First-principles data

amorphous HfO2 with 6.7 OH per nm², reaction HfCl4 → HfCl3* + Cl* at a full inhibitor layer of ethanol (bound by EtOH + OH* → C2H5O* + H2O; 5.9 per nm²), less one molecule per cell,, 1.19 nm² cell by r2SCAN+rVV10 (remark: one patch of a glass that a learned potential made) => Bader charge of the reacting O atom at the transition state -1.36 e, Bader charge of the reacting Cl atom at the transition state -0.71 e
otherwise H-covered Si(001)-2×1, reaction PH2* + H* → PH* + H2(g) (elimination from an adsorbed fragment; the group's H leaves with the other site's H) at the two atoms of one dimer (Ge-PH2 and Ge-H), 2.36 nm² cell by RPBE//r2SCAN+rVV10 (remark: not checked against measurements) => reaction energy (to the separated products, at the best site found) 0.93 eV
NiSi (Pnma), Mg on Ni's site by DFT-r2SCAN => Bader charge of Mg 1.59 e, magnetic moment of Mg 0.0 μB, relaxation volume 10.3 Å³, shortest Mg-Si distance 2.45 Å, shortest Mg-Ni distance 2.58 Å
gas-phase ion-pair formation e⁻ + GeH3(OMe) → GeH2(OMe)⁺ + H⁻ + e⁻ by ωB97M-V//ωB97X-D3(BJ) (remark: not checked against measurements) => thermochemical threshold energy at 0 K 9.97 eV
Si, pair made of an interstitial C atom and a substitutional Ga atom, charge 0, spin 1/2, about C2v symmetry, nucleus: Si with 1 C at 1.82 Å and 3 Si at 2.33 to 2.46 Å, 1.82 Å from the atom with the most spin, mean of 2 alike by r2SCAN on HSE06 geometries => net spin on the atom (in its Voronoi cell) 0.006 electrons
amorphous SiO2 with 4.1 OH per nm², reaction O-[C6H15Si]* + HfCl4 → O-HfCl3* + [C6H15Si]Cl at a full inhibitor layer of butyl(dimethylamino)dimethylsilane (bound by SiMe2(nBu)(NMe2) + H* → SiC6H15* + C2H7N; 2.1 per nm²), less one molecule per cell,, 1.45 nm² cell, gas at 10 Pa by transition-state theory on HSE06-D3(BJ)//r2SCAN+rVV10 (remark: not checked against measurements; one patch of a glass that a learned potential made; the slab has a lower form; with estimated vibrations) => log10 of the net rate per site in s⁻¹, ignoring competing reactions (150 °C) -6.6, log10 of the net rate per site in s⁻¹, ignoring competing reactions (250 °C) -5.4, log10 of the net rate per site in s⁻¹, ignoring competing reactions (350 °C) -4.7
β-Si$_{3}$N$_{4}$, interstitial Pt atom, net spin moment: 1 μB for charge +1, 0 μB for charge 0 by DFT-HSE06 => transition level above valence band (+1/0) 1.85 eV, transition level below conduction band (+1/0) 3.92 eV
gaseous Hf(CF3)Cl3, name: trichloro(trifluoromethyl)hafnium by ωB97M-V//ωB97X-D3(BJ) => F 2p share of the orbital emptied by vertical ionization 40 %, C 2p share of the orbital emptied by vertical ionization 22 %, Hf 5d share of the orbital emptied by vertical ionization 15 %, C 2s share of the orbital emptied by vertical ionization 10 %, share of the orbital emptied by vertical ionization that lies outside the free atoms' occupied shells 5 %, root-mean-square radius of the orbital emptied by vertical ionization 1.6 Å
T-phase (P42/nmc) ZrO$_{2}$ (101) film with 2 layers of metal ions and vacuum on both sides, pristine surface, indexed using lattice parameters 3.6, 3.6 and 5.2 Å by LDA on r2SCAN+rVV10 geometries (remark: not checked against measurements) => surface energy (mean of both faces) 1.4 J/m², energy relative to the bulk monoclinic (P21/c) phase 1021.7 meV per cation, energy of the crystal that it was cut from relative to the bulk monoclinic (P21/c) phase 54.7 meV per cation, magnitude of the difference between its faces' vacuum levels 0.00 eV
a 5-layer stack of WSe2 in AbA BaB AcA BaB AbA stacking, sites lettered from the bottom, anions in capitals by rev-vdW-DF2 (remark: not checked against measurements) => valence band maximum relative to the vacuum above -5.065 eV, conduction band minimum relative to the vacuum above -4.023 eV
uncovered Ru(0001) substrate, one impact of a neutral 15 eV Ar atom, incident along the normal, aimed at a point 0.1 Å from the middle of the widest gap between the top atoms, on a line that passes 1.46 Å from Ru at the top and 1.58 Å from Ru at the top, slab at 0 K, at the moment of the greatest force on the projectile by RPBE on r2SCAN geometries (remark: not checked against measurements; one trajectory, not a mean) => potential energy (relative to the slab at rest and the projectile far away) 11.77 eV
MgO/CaO superlattice (rock salt, (001) orientation), alternating 1 and 1 cation layers, stress-free, space group P4/mmm by HSE06 on r2SCAN+rVV10 geometries (remark: not checked against measurements) => computed band gap 5.0 eV
corundum (Al$_{2}$O$_{3}$), O self-interstitial, charge +1, spin 1/2, about C1 symmetry, nucleus: O with 4 Al at 1.87 to 2.03 Å, 3.47 Å from the atom with the most spin by PBEsol on HSE06 geometries => isotropic ¹⁷O hyperfine coupling a -5.69 MHz, axial ¹⁷O hyperfine coupling b (A∥ = a + 2b) -4.80 MHz, quadrupole coupling eQVzz/h of ¹⁷O 2.17 MHz, net spin on the atom (in its Voronoi cell) 0.028 electrons
cubic NiAl (Pm-3m, #221), step running parallel to [011] on Al-terminated (100) terraces, no reconstruction, monolayer-high by DFT-PBEsol (remark: the same calculation in r2SCAN+rVV10 missed its lab check; not converged with the slab's thickness or the k-mesh; sensitive to numerical error, as the lowest step costs so little) => ratio of step energies (this one's per length to that of the step along [010]) 11.01
gallium zinc oxide (amorphous, 1 Ga per 1 Zn), Zn atom (neighbours O at 1.89, 1.93, 1.97 and 2.03 Å; nearest metal Zn at 2.96 Å; 5.11 Å from the defect) at an O vacancy holding one H (charge 0; as H on metal; the missing O was bonded to 2 Ga and 1 Zn; nearest metals Ga at 1.9 Å, Ga at 1.9 Å, Zn at 2.0 Å, Ga at 3.6 Å and Ga at 3.6 Å) by HSE06 on r2SCAN geometries (remark: a learned potential made the glass; it may ionize in a larger cell; this form is never the stable one in HSE06) => net s spin on the atom (in its PAW sphere) 0.003 electrons, net p spin on the atom (in its PAW sphere) 0.004 electrons, net d spin on the atom (in its PAW sphere) 0.003 electrons
formation of RhH$_{2}$Cl(CO)$_{2}$ from RhCl(CO)$_{2}$ and H$_{2}$ by gas-phase oxidative addition by ωB97X-D3(BJ) (remark: a species has a lower, rearranged form) => reaction entropy at 298 K and 1 bar -119.1 J/(mol K), zero-point contribution to the reaction enthalpy 13.8 kJ/mol
surface reaction CHNHC_ads → CHNC_ads + H_ads on single-crystal Ir(111) by optB88-vdW//rev-vdW-DF2 (remark: the same calculation in rev-vdW-DF2 missed its lab check) => activation barrier from the adsorbed reactant 1.47 eV
t-phase Hf$_{0.25}$Zr$_{0.75}$O$_{2}$ (P42/nmc) with 3.12% Sr (cation-site basis) and 1.56% compensating O vacancies (O-site basis), fully relaxed, single Zr$_{24}$Hf$_{7}$SrO$_{63}$ SQS by r2SCAN+rVV10 (remark: the tetragonal cell is distorted, and is tetragonal only on average) => mean Bader charge of Sr 1.60 e, mean Bader charge of Zr 2.70 e, mean Bader charge of Hf 2.73 e, mean Bader charge of O -1.36 e
the aqueous conversion of [Ti(C6H5O7)(OH)(H2O)2] (distorted octahedral, singlet, ligand bound by 1 alcohol O and 2 carboxyl O, protonated at carboxyl O) to [Ti(C6H6O7)(OH)2(H2O)] (octahedral, singlet, ligand bound by 1 alcohol O and 2 carboxyl O, protonated at carboxyl O ×2), balanced by liquid water; ligand, in any protonation state: citrate by LC-ωPBE-D3(BJ)/SMD//B3LYP-D4 with no outer waters (remark: not checked against measurements) => standard Gibbs energy change at 25 °C 6.0 kJ/mol
cubic Mo$_{3}$Al (Pm-3n, #223), Al-rich by 0.2 at.% by r2SCAN + transition-state theory with r2SCAN vibrations (remark: this method missed its lab check on diffusion in compounds; a lower path may exist) => Arrhenius activation energy at 300 °C of the net-transport (not tracer) diffusivity of Al 5.60 eV, log10 of the net-transport (not tracer) diffusivity of Al in cm²/s at 100 °C -77.8, log10 of the net-transport (not tracer) diffusivity of Al in cm²/s at 300 °C -51.4, log10 of the net-transport (not tracer) diffusivity of Al in cm²/s at 400 °C -44.1, prefactor of the net-transport (not tracer) diffusivity of Al 0.007 cm²/s, activation volume of the net-transport (not tracer) diffusivity of Al 0.91 atomic volumes
gas-phase reaction W(NtBu)2(NEtMe)2 → W(NtBu)2(NEtMe) + NEtMe by a collision-limit estimate on r2SCAN-D4//PBE0-D3(BJ) (remark: not checked against measurements) => log10 of an upper bound on the high-pressure rate constant in s⁻¹ (200 °C) -16.0, log10 of an upper bound on the high-pressure rate constant in s⁻¹ (300 °C) -9.5, log10 of an upper bound on the high-pressure rate constant in s⁻¹ (400 °C) -5.0
pseudomorphic Ru/Rh(111) by rev-vdW-DF2 (remark: the same calculation in r2SCAN+rVV10 missed its lab check on wetting) => energy per atom to add monolayer 1 from the unstrained bulk metal (negative if it wets) 0.32 eV, energy per atom to add monolayer 2 from the unstrained bulk metal -0.10 eV, energy per atom to add monolayer 3 from the unstrained bulk metal -0.04 eV, change in surface energy from the first monolayer, against the bulk metal 0.83 J/m², binding energy per atom of the first monolayer against free atoms (positive if bound) 6.84 eV, energy per atom to bury the first monolayer under the substrate's top layer -0.34 eV
cubic C (Fd-3m, #227), substitutional Al atom, charge-state-specific ground-state geometry by DFT-r2SCAN => isotropic principal value of the elastic dipole (positive if it expands the crystal) (charge -1, Fermi level at the valence band top) 29.0 eV
orthorhombic HfZrO$_{4}$ (Cmmm, #65), Mg incorporated on the Hf sublattice by DFT-HSE06 (remark: the host's gap may be too narrow) => transition level above valence band (+2/+1) 0.46 eV, transition level below conduction band (+2/+1) 4.86 eV, transition level above valence band (+1/-2) 0.80 eV, transition level below conduction band (+1/-2) 4.52 eV
electron-impact cracking of H$_{2}$O$_{2}$ gas to HO$_{2}$⁺ + H + 2e⁻, parent molecule: hydrogen peroxide by ωB97M-V//ωB97X-D3(BJ) => thermochemical threshold energy at 0 K 14.81 eV
an adlayer of NH on Mo/Si-terminated tetragonal MoSi2(110), 1.25 nm² cell by rev-vdW-DF2 (remark: the surface itself rearranges; may be far too high, as forms that rebuild the surface were set aside) => work function (14.4 per nm²) 3.49 eV, mean Bader charge per adsorbate (14.4 per nm²) -1.39 e
pristine Cu$_{2}$O(111), ordered monolayer of the sulfonic acid C10H5F17O3S (R-SO3H → RSO3* + H*, R = 1H,1H,2H,2H-perfluorodecyl, H* on a surface anion), grafting density 3.23 molecules/nm², 1 per simulation cell by BEEF-vdW on rev-vdW-DF2 geometries (remark: not checked against measurements; a non-stoichiometric surface may be more stable; includes a rearrangement of the surface) => reaction energy per molecule (from the uncoated surface and the gas, negative if favourable) -2.94 eV
the gas-phase dissociative electron attachment e⁻ + SiF2ClBr → SiFClBr⁻ + F by ωB97M-V//ωB97X-D3(BJ) (remark: not checked against measurements) => thermochemical threshold energy at 0 K 3.70 eV
gas-phase reaction Ni(CO)3(PH3) → Ni(CO)3 + PH3 by PBE0-D3(BJ) => Ni-P distance to the leaving ligand in the reactant 2.191 Å, total Wiberg-Mayer bond order to the leaving ligand 0.30, relaxed force constant of the bond that breaks 124 N/m, Bader charge on the leaving ligand in the reactant 0.14 e, electronic dissociation energy to unrelaxed fragments 137 kJ/mol
breaking of the Ga-P bond in a cluster model of GaP, Ga(OH)$_{2}$(H$_{2}$O)-PH$_{2}$, on reaction with HF in the aqueous phase, 1 M etchant, 2 more waters treated explicitly, bond from the metal to the incoming group forms first by ωB97M-V/SMD//B3LYP-D4 (remark: this method missed its lab check; the change with temperature is unreliable; the metal has fewer neighbors than in many solids, so may react far more easily than its film; the metal may hold too few waters; ωB97M-V's barriers on metals are below measured ones) => Gibbs energy barrier at 80 °C (largest rise from the reactants or any minimum reached first) 71.1 kJ/mol, log10 of the Eyring rate per bond in s⁻¹ (80 °C, 1 mol/L of etchant) 2.4
t-phase ZrO$_{2}$ (P42/nmc) with 18.8% Lu (cation-site basis) and 4.69% compensating O vacancies (O-site basis), fully relaxed, single Zr$_{26}$Lu$_{6}$O$_{61}$ SQS by DFT (LDA) (remark: the same calculation in r2SCAN+rVV10 missed its lab check; the polar phase is strongly distorted; nearer to cubic than to tetragonal) => energy relative to the polar Pca21 phase -80.4 meV per formula unit
AuCu3-type YIn$_{3}$, single-crystalline, (001) top surface, I ∥ [100], specularity parameter p = 0 at all surfaces by r2SCAN + a Boltzmann size-effect model (remark: not checked against measurements; its bulk resistivity comes from a calculation that missed its lab check) => square-wire resistivity at 295 K (5 nm wide) 37.1 μΩ cm, square-wire resistivity at 295 K (10 nm wide) 25.2 μΩ cm, square-wire resistivity at 295 K (20 nm wide) 19.0 μΩ cm